First-principles data

1. NiAuIn4 (P4/mmm), (101) surface, 7.3 Å film: HSE12 N(E) within ~0.2 eV of EF 0.412 states/eV per atom
2. Sn₂PtS₅Se (Cm, #8), two-dimensional structure, 2 layers thick: revTPSS (remark: doubtful) IP 6.10 eV
3. Rb₂PbCd₂Se₄ (C2/m, #12): PET-OMAD-S+D3(BJ) (machine-learned potential) polycrystalline shear modulus in the Voigt-Reuss-Hill approximation 16.46 GPa, E_VRH 41.78 GPa, polycrystalline Poisson's ratio ν (Hill average) 0.269, longitudinal wave velocity of the polycrystalline aggregate 2.958 km/s, transverse acoustic velocity vT in polycrystalline form 1.662 km/s, Debye temperature from elastic constants 180.4 K
4. Y3InO6 (R-3), Ti substituting for Y, 1 in 12: r²SCAN+D3(BJ) net spin magnetization integrated over the cell 1 μB, maximum site-projected spin moment 0.737 μB
5. Ca₂Pb(100) slab (Pnma, #62), 14.7 Å slab: PET-OMat-S+D3(BJ) (machine-learned potential) surface energy 0.77 J m-2
6. V₃Mo₄ (I4/mmm, #139): DFT (r2SCAN) mean atomic volume 14.5 A^3/atom
7. Ag₃PSe₄ (Pmn2₁, #31), bismuth-on-phosphorus substitution, substitution level 1/4: M11 (remark: doubtful) theoretical largest energy gap near the Fermi level 4.385 eV
8. La₂AgF₈(010) slab (C2/m, #12), 11.3 Å slab: HISS theoretical electronic band gap 0.00 eV
9. Ba3CaZn4Sn4 (C2/m): PET-OMat-S (machine-learned potential) Debye temperature from elastic constants 214.8 K
10. Ti₆CuZn (P4/mmm, #123), neutral interstitial nitrogen, 32-atom host supercell, chemical potentials taken from the elemental phases: BEEF-vdW (remark: doubtful: it includes the strain energy of another functional's geometry) ΔEf -2.20 eV
11. Y₄Rh₂Au, thin film exposing the (101̄1) face, thickness: approx. 12 Å, indexing: ordered cell, substitution: Lu for outermost Y: DFT (r2SCAN) WF 3.12 eV
12. NbSn₂Te₂S₂Se₂ (Cm, #8): HSE06+D3(BJ) (remark: doubtful: it includes the strain energy of another functional's geometry) alloy formation enthalpy from the C2/m parent compounds NbSn₂S₄Se₂ and NbSn₂Te₄Se₂ 7.649 meV/atom